Calculated properties

When BiLu2SbO8 (space group C2, monoclinic) is calculated with hybrid DFT (HSE06), the average bond length from Bi to its 6 closest atoms is 2.115 Å and the average bond length from Sb to its 6 closest atoms is 2.031 Å.
We ran DFT (r2SCAN) on BiAgO3 (space group C2/m, monoclinic) and found that its average bond length from Bi to its 6 closest atoms is 2.136 Å.
We ran DFT (r2SCAN) on Bi2Au6In3Sb (space group P1, triclinic) and found that its average bond length from Bi to its 6 closest atoms is 2.956 Å.